Calculated properties

## Li₂CdSiO₄ (C222₁)
PBE results
lattice constant a: 7.488 Å
lattice constant b: 8.088 Å
lattice constant c: 6.389 Å
density: 3.748 g/cm³
mean distance to the nearest neighbour: 1.802 Å
shortest distance from Cd to its first shell of neighbours: 2.169 Å

## In₄NPAs₂ (Cm), Cm-ordered, unlike-pair fraction 46%
r²SCAN results
lattice constant a: 13.59 Å
lattice constant b: 4.082 Å
lattice constant c: 7.076 Å
density: 5.627 g/cm³
mean distance to the nearest neighbour: 2.391 Å

## Mg₄SnGeSi₂O₁₂ (P1), +1% (100) biaxial strain
PBEsol results
lattice constant a: 5.440 Å
lattice constant b: 6.924 Å
lattice constant c: 7.021 Å
density: 3.698 g/cm³
mean distance to the nearest neighbour: 1.777 Å
shortest distance from Si to its first shell of neighbours: 1.627 Å

## BaSrTi₂O₆ (P4/mmm)
PBEsol results
lattice constant a: 5.576 Å
lattice constant c: 3.937 Å
density: 5.652 g/cm³
mean distance to the nearest neighbour: 2.131 Å

## Si₅C₄Ge (Imm2), -3% uniaxial deformation along [010]
r²SCAN results
lattice constant a: 3.160 Å
lattice constant b: 15.94 Å
lattice constant c: 4.650 Å
density: 3.703 g/cm³
mean distance to the nearest neighbour: 1.929 Å
shortest distance from Si to its first shell of neighbours: 1.879 Å

## BiSbSTe2 (R3m), -2% biaxial strain in the (0001) plane
PBE+D3(BJ) results
lattice constant a: 4.113 Å
lattice constant c: 29.56 Å
density: 7.110 g/cm³
mean distance to the nearest neighbour: 2.909 Å
shortest distance from Bi to its first shell of neighbours: 3.011 Å
longest distance from Bi to its first shell of neighbours: 3.266 Å

## Lu₂Ge₂O₅ (P-3m1)
rev-vdW-DF2 results
lattice constant a: 3.386 Å
lattice constant c: 12.76 Å
density: 7.544 g/cm³
mean distance to the nearest neighbour: 2.262 Å

## Ga3AlB2N6 (Cm)
r²SCAN results
lattice constant a: 14.38 Å
lattice constant b: 2.888 Å
lattice constant c: 10.18 Å
density: 3.638 g/cm³
mean distance to the nearest neighbour: 1.650 Å
β of the conventional cell: 132.4 °

## BiSbTe₃ (Pmc2₁), +0.8% (001) biaxial strain
PBE+D3(BJ) results
lattice constant a: 4.309 Å
lattice constant b: 12.22 Å
lattice constant c: 12.42 Å
density: 7.248 g/cm³
mean distance to the nearest neighbour: 2.960 Å
shortest distance from Sb to its first shell of neighbours: 2.859 Å

## c-ZrO₂, 7.5 GPa
PBE results
lattice constant a: 5.068 Å
density: 6.289 g/cm³
mean distance to the nearest neighbour: 2.194 Å
shortest distance from O to its first shell of neighbours: 2.194 Å
longest distance from O to its first shell of neighbours: 2.194 Å
change in volume: -2.941 %
experiment: ZrO2 (cubic, Fm-3m) at ambient pressure: density 6.09 g/cm³ (theoretical (fully dense)); ZrO2 (fluorite, Fm-3m) at ambient pressure: a = 5.08 Å

## MgZnO₂ (C2/m)
PBEsol results
lattice constant a: 9.957 Å
lattice constant b: 3.003 Å
lattice constant c: 5.187 Å
density: 5.292 g/cm³
mean distance to the nearest neighbour: 2.109 Å

## Mo4Co3 (R3), at 10 GPa
PBE results
lattice constant a: 6.962 Å
lattice constant c: 6.520 Å
density: 10.20 g/cm³
mean distance to the nearest neighbour: 2.514 Å
mean distance from the Mo site to its 12 nearest neighbours: 2.662 Å

## SnGe₃S₂Se₂ (Pm), +1.2% uniaxial deformation along [010]
rev-vdW-DF2 results
lattice constant a: 4.293 Å
lattice constant b: 3.919 Å
lattice constant c: 11.04 Å
density: 4.994 g/cm³
mean distance to the nearest neighbour: 2.513 Å
shortest distance from Ge to its first shell of neighbours: 2.405 Å

## MgCdPb₂O₄ (I4mm), +1.6% (001) biaxial strain
r²SCAN+rVV10 results
lattice constant a: 5.852 Å
lattice constant c: 24.89 Å
density: 7.189 g/cm³
mean distance to the nearest neighbour: 2.194 Å
shortest distance from Pb to its first shell of neighbours: 2.347 Å
longest distance from Pb to its first shell of neighbours: 2.360 Å

## NaTlZn₂F₆ (Pmm2)
PBEsol results
lattice constant a: 4.058 Å
lattice constant b: 8.114 Å
lattice constant c: 4.071 Å
density: 5.849 g/cm³
mean distance to the nearest neighbour: 2.146 Å
shortest distance from Tl to its first shell of neighbours: 2.862 Å

## ZnSnF₆ (Pm)
PBE results
lattice constant a: 4.201 Å
lattice constant b: 5.688 Å
lattice constant c: 5.050 Å
density: 4.498 g/cm³
mean distance to the nearest neighbour: 1.954 Å
β of the conventional cell: 114.2 °

## ZrPtS2Se2, sheet, +1.5% uniaxial strain along a shortest lattice vector
r²SCAN results
lattice constant a: 3.730 Å
lattice constant b: 6.082 Å
mean distance to the nearest neighbour: 2.472 Å
height between the outermost atoms: 3.166 Å
shortest distance from S to its first shell of neighbours: 2.421 Å
longest distance from S to its first shell of neighbours: 2.592 Å

## GeSi₃O₈ (C2/m)
LDA results
lattice constant a: 8.420 Å
lattice constant b: 5.451 Å
lattice constant c: 4.221 Å
density: 4.883 g/cm³
mean distance to the nearest neighbour: 1.771 Å
β of the conventional cell: 90.41 °

## YInN₂ (P4/mmm)
PBEsol results
lattice constant a: 3.372 Å
lattice constant c: 4.770 Å
density: 7.093 g/cm³
mean distance to the nearest neighbour: 2.385 Å
shortest distance from N to its first shell of neighbours: 2.385 Å
longest distance from N to its first shell of neighbours: 2.385 Å

## InBa₂NbO₆ (P4/mmm), 4.5 GPa
r²SCAN results
lattice constant a: 4.109 Å
lattice constant c: 8.335 Å
density: 6.826 g/cm³
mean distance to the nearest neighbour: 2.167 Å
shortest distance from Ba to its first shell of neighbours: 2.822 Å
longest distance from Ba to its first shell of neighbours: 3.034 Å

## WTiS4 (Imma), at 5 GPa
r²SCAN results
lattice constant a: 6.525 Å
lattice constant b: 6.832 Å
lattice constant c: 9.412 Å
density: 5.698 g/cm³
mean distance to the nearest neighbour: 2.397 Å
shortest distance from S to its first shell of neighbours: 2.394 Å

## HfNbO4 (R-3m), -1% biaxial strain in the (0001) plane
PBEsol results
lattice constant a: 3.479 Å
lattice constant c: 17.62 Å
density: 9.048 g/cm³
mean distance to the nearest neighbour: 2.143 Å
shortest distance from O to its first shell of neighbours: 2.138 Å
longest distance from O to its first shell of neighbours: 2.204 Å

## TiSn2S4Se2 (P-3m1), +0.8% biaxial strain in the (0001) plane
PBE+D3(BJ) results
lattice constant a: 3.667 Å
lattice constant c: 17.30 Å
density: 4.710 g/cm³
mean distance to the nearest neighbour: 2.572 Å
shortest distance from Sn to its first shell of neighbours: 2.585 Å
longest distance from Sn to its first shell of neighbours: 2.682 Å

## Mg₃CO (Cmme)
PBE results
lattice constant a: 7.305 Å
lattice constant b: 7.504 Å
lattice constant c: 5.174 Å
density: 2.364 g/cm³
mean distance to the nearest neighbour: 2.188 Å
shortest distance from O to its first shell of neighbours: 2.282 Å

## W₅Ge₃Si₇ (Fmm2), +1.5% (001) biaxial strain
PBE results
lattice constant a: 4.687 Å
lattice constant b: 23.44 Å
lattice constant c: 7.946 Å
density: 10.15 g/cm³
mean distance to the nearest neighbour: 2.617 Å
shortest distance from Ge to its first shell of neighbours: 2.599 Å

## TiIrO4 (Cmmm), +1.5% uniaxial strain along [001]
PBEsol results
lattice constant a: 6.385 Å
lattice constant b: 6.409 Å
lattice constant c: 3.106 Å
density: 7.946 g/cm³
mean distance to the nearest neighbour: 1.969 Å
shortest distance from Ir to its first shell of neighbours: 1.968 Å

## Fe₃Ni₈Si₅ (Pm-3m)
PBE results
lattice constant a: 5.636 Å

## BaPbHf₂O₆ (P4/mmm), -1.6% (001) biaxial strain
PBEsol results
lattice constant a: 4.066 Å
lattice constant c: 8.330 Å
density: 9.617 g/cm³
mean distance to the nearest neighbour: 2.211 Å
shortest distance from O to its first shell of neighbours: 2.033 Å
longest distance from O to its first shell of neighbours: 2.105 Å

## Ca2AsH (P-6m2), at 6 GPa
r²SCAN results
lattice constant a: 4.632 Å
lattice constant c: 5.411 Å
density: 2.578 g/cm³
mean distance to the nearest neighbour: 2.674 Å

## TiW (Cmmm), -1% biaxial strain in the (001) plane
PBEsol results
lattice constant a: 3.109 Å
lattice constant b: 4.474 Å
lattice constant c: 4.460 Å
density: 12.40 g/cm³
mean distance to the nearest neighbour: 2.718 Å
shortest distance from Ti to its first shell of neighbours: 2.718 Å

## Ba₂TiZrO₆ (P4/mmm)
PBEsol results
lattice constant a: 4.106 Å
lattice constant c: 8.141 Å
density: 6.169 g/cm³
mean distance to the nearest neighbour: 2.175 Å
shortest distance from Ba to its first shell of neighbours: 2.832 Å
longest distance from Ba to its first shell of neighbours: 2.951 Å

## Ga₃AlO₆ (Cm), 8 GPa
PBE results
lattice constant a: 12.12 Å
lattice constant b: 3.018 Å
lattice constant c: 5.757 Å
density: 5.388 g/cm³
mean distance to the nearest neighbour: 1.831 Å
shortest distance from Al to its first shell of neighbours: 1.772 Å